First-principles data

Task: estimate the r2SCAN molecular dynamics result for a struck Sb lattice atom in cubic aluminium antimonide in F$\bar{4}$3m (coordination 4 Al, 144-atom box, 0 K, recoil angle ≈3° to [100] and 52° to a PKA-to-neighbor bond vector, impact parameter b = 2.0 Å for Al 4.7 Å ahead).
Answer: peak kinetic energy of the most energetic secondary recoil for a primary recoil of 6.91 eV 0.5 eV, peak kinetic energy of the most energetic secondary recoil for a primary recoil of 8.29 eV 0.9 eV, peak kinetic energy of the most energetic secondary recoil for a primary recoil of 9.95 eV 1.2 eV, peak kinetic energy of the most energetic secondary recoil for a primary recoil of 11.9 eV 0.7 eV, peak kinetic energy of the most energetic secondary recoil for a primary recoil of 13.1 eV 0.7 eV and peak kinetic energy of the most energetic secondary recoil for a primary recoil of 14.3 eV 1.4 eV

Task: estimate the r2SCAN molecular dynamics result for a struck Te lattice atom in antimony tritelluride (tetradymite, 3 Sb neighbours, 140 atoms, 0 K, r2SCAN+rVV10 lattice, kick direction [0.93 -1 0.07 -0.01], 36° off the nearest bond, impact parameter 1.8 Å at the Sb atom 2.4 Å downstream).
Answer: peak kinetic energy of the most energetic secondary recoil for a primary recoil of 6.91 eV 1.5 eV, peak kinetic energy of the most energetic secondary recoil for a primary recoil of 7.57 eV 1.7 eV and peak kinetic energy of the most energetic secondary recoil for a primary recoil of 8.29 eV 1.8 eV

Q: What does r2SCAN molecular dynamics give for a struck W lattice atom in tungsten(IV) selenide (2H, 6-fold Se-coordinated, 150 atoms at 0 K, r2SCAN+rVV10 cell, knock-on direction ~3° off [$\bar{1}$010], 38° off a bond direction, 1.6 Å miss distance to the W atom 2.9 Å downstream)?
A: The peak kinetic energy of the most energetic secondary recoil for a primary recoil of 35.7 eV is 7.8 eV, the peak kinetic energy of the most energetic secondary recoil for a primary recoil of 39.1 eV is 8.3 eV and the peak kinetic energy of the most energetic secondary recoil for a primary recoil of 42.8 eV is 8.9 eV.

Q: What does r2SCAN molecular dynamics give for a recoiling Al atom in AlN in P63mc (wurtzite structure, bonded to 4 N, 192-atom cell at 0 K, kicked along [-0.52 1 -0.48 0.13], 41° from pointing at a bonded neighbour, on a line that passes 0.4 Å from the Al atom 3.1 Å ahead)?
A: The peak kinetic energy of the most energetic secondary recoil for a primary recoil of 11.9 eV is 2.6 eV, the peak kinetic energy of the most energetic secondary recoil for a primary recoil of 14.3 eV is 2.9 eV, the peak kinetic energy of the most energetic secondary recoil for a primary recoil of 17.2 eV is 3.2 eV, the peak kinetic energy of the most energetic secondary recoil for a primary recoil of 20.6 eV is 3.4 eV, the peak kinetic energy of the most energetic secondary recoil for a primary recoil of 24.8 eV is 3.6 eV and the peak kinetic energy of the most energetic secondary recoil for a primary recoil of 29.7 eV is 4.8 eV.